beta-gallium monosulfide by r2SCAN+D4 -> mean electron mass 0.54 electron masses
cadmium zirconate (#161) by r2SCAN+rVV10 -> mean electron mass 0.43 electron masses
RhAsTe (#198) by r2SCAN+rVV10 -> mean electron mass 1.42 electron masses
ZrRb$_2$Br$_6$ (#225) by r2SCAN+rVV10 -> mean electron mass 1.81 electron masses
VZn$_2$N$_3$ (#36) by r²SCAN -> mean electron mass 0.86 electron masses
TlHS (#36) by r²SCAN -> mean electron mass 0.33 electron masses
CrBaTe$_2$ (#63) by r2SCAN+rVV10 -> mean electron mass 0.58 electron masses
KSi$_2$N$_3$ (#14) by r²SCAN -> mean electron mass 0.52 electron masses
boron monosulfide (#84) by r2SCAN+rVV10 -> mean electron mass 0.52 electron masses
AlTlLi$_2$S$_4$ (#82) by r²SCAN -> mean electron mass 0.52 electron masses
gamma-GeSe (P63mc) by r2SCAN+D4 -> mean electron mass 0.32 electron masses
SrZnSi2O6 (C2/c) by r²SCAN -> mean electron mass 0.41 electron masses
CrNi$_2$LiO$_4$ (#10) by r2SCAN+U -> mean electron mass 1.12 electron masses
CuSbSe2 (Pnma) by r²SCAN -> mean electron mass 0.19 electron masses
kyanite-type Al2GeO5 (P-1) by r²SCAN -> mean electron mass 0.44 electron masses
Zn$_2$SrP$_2$ (#164) by r²SCAN -> mean electron mass 0.34 electron masses
CuYTe$_2$ (#186) by r²SCAN -> mean electron mass 0.55 electron masses
ZnYNaSe$_3$ (#160) by r2SCAN+rVV10 -> mean electron mass 0.59 electron masses
CuTlS (#129) by r2SCAN+rVV10 -> mean electron mass 0.33 electron masses
GeTe$_3$I$_2$ (#164) by r2SCAN+D4 -> mean electron mass 0.21 electron masses
Th$_2$Ac$_2$O$_6$Te (#139) by r²SCAN -> mean electron mass 0.82 electron masses
spinel cadmium orthosilicate by r²SCAN -> mean electron mass 0.30 electron masses
BiLi$_5$O$_5$ (#12) by r²SCAN -> mean electron mass 0.60 electron masses
diarsenic tritelluride (#14) by r²SCAN -> mean electron mass 0.71 electron masses [expt.: electron mass = 0.36 m_e (density-of-states)]